Computed values

DFT-r2SCAN predicts that the (010) face of Ti2MoC2 (C2/m) (Ti2MoC2-terminated, with Ti2MoC2 beneath) has a shift of the outer Ti atoms toward the vacuum, relative to the slab midplane of -0.11 Å, a shift of the outer Mo atoms toward the vacuum, relative to the slab midplane of -0.20 Å and a shift of the outer C atoms toward the vacuum, relative to the slab midplane of 0.06 Å. DFT-r2SCAN gives the (110) face of Sr3Pt4Al4 (I-43m) (terminated by half a layer of Sr, with Pt beneath) a shift of the outer Sr atoms toward the vacuum, relative to the slab midplane of -0.31 Å. DFT-r2SCAN predicts that the (100) face of Heusler Co2VSi (terminated by half a layer of Co, with VSi beneath) has a shift of the outer Co atoms toward the vacuum, relative to the slab midplane of -0.24 Å. r²SCAN+rVV10 predicts that the (100) face of tin ditelluride (Pbca) (Te-terminated, with Sn beneath) has a shift of the outer Te atoms toward the vacuum, relative to the slab midplane of -0.04 Å. DFT-r2SCAN gives the (111) face of CaCu2O4 (Pmna) (O-terminated, with Cu beneath) a shift of the outer O atoms toward the vacuum, relative to the slab midplane of -0.16 Å. r²SCAN+rVV10 gives the (100) face of BiInS3 (P21/m) (S-terminated, with InS beneath) a shift of the outer S atoms toward the vacuum, relative to the slab midplane of -0.04 Å. r²SCAN+rVV10 gives the (001) face of Ba3S4I2 (C2/c) (terminated by half a layer of S, with I, S, 3 Ba, S, I and 2 S beneath) a shift of the outer S atoms toward the vacuum, relative to the slab midplane of -0.60 Å. DFT-r2SCAN gives the (0001) face of Ba2Mg(BO3)2 (R-3m) (Ba-terminated, with BO3 beneath) a shift of the outer Ba atoms toward the vacuum, relative to the slab midplane of -0.17 Å. DFT-r2SCAN predicts that the (11-20) face of cadmium cyanamide (R-3m) (CdCN2-terminated, with CdCN2 beneath) has a shift of the outer N atoms toward the vacuum, relative to the slab midplane of -0.04 Å, a shift of the outer Cd atoms toward the vacuum, relative to the slab midplane of -0.16 Å and a shift of the outer C atoms toward the vacuum, relative to the slab midplane of -0.02 Å. r²SCAN+U predicts that the (011) face of BaMnP2O7 (P21/c) (Ba-terminated, with O, Mn and O beneath) has a shift of the outer Ba atoms toward the vacuum, relative to the slab midplane of -0.43 Å. r²SCAN+rVV10 predicts that the (10-11) face of InSiTe3 (P-31m) (Te-terminated, with In beneath) has a shift of the outer Te atoms toward the vacuum, relative to the slab midplane of -0.01 Å. DFT-r2SCAN gives the (010) face of Pd4Ge (Cmmm) (terminated by 2 Pd, with Ge beneath) a shift of the outer Pd atoms toward the vacuum, relative to the slab midplane of -0.14 Å. DFT-r2SCAN predicts that the (001) face of Mn2Au5 (C2/m) (terminated by half a layer of Au, with Au, Mn, Au, Au and Mn beneath) has a shift of the outer Au atoms toward the vacuum, relative to the slab midplane of -0.16 Å. DFT-r2SCAN gives the (10-1) face of Y2ScCrS6 (P21/c) (S-terminated, with S and S beneath) a shift of the outer S atoms toward the vacuum, relative to the slab midplane of -0.08 Å. DFT-r2SCAN predicts that the (101) surface of Ba3Gd2O7 (I4/mmm) (ending in half a plane of Ba over O) has a shift of the outer Ba atoms toward the vacuum, relative to the slab midplane of -0.38 Å. DFT-r2SCAN gives the (001) face of θ-Cr7Al45 (terminated by half a layer of Al, with Al and Al beneath) a shift of the outer Al atoms toward the vacuum, relative to the slab midplane of 0.17 Å.